## Ga$_{2}$NiRh$_{3}$ [#164], [0001]–[11$\bar{2}$0] shear strain: +0.75%
vdW-DF-cx results
D(E) averaged from about 0.2 eV below to about 0.2 eV above E$_{F}$: 0.971 states/eV per atom
spin polarisation in the vicinity of the Fermi level: -27.82 %
maximum local spin moment: 0.482 Bohr magnetons

## Mn$_{2}$OSe [#156], P = 1 GPa
r²SCAN results
net magnetization: 2.49 Bohr magnetons per atom

## Zn$_{3}$CdMgSe$_{5}$ [#160], cell parameters taken from MgCdZn$_{3}$S$_{5}$
HSE06 results
calculated bandgap: 2.49 eV

## AuCs$_{3}$Cl$_{2}$ [#139]
WC results
hole eff. mass (directional harmonic avg.): 0.745 m0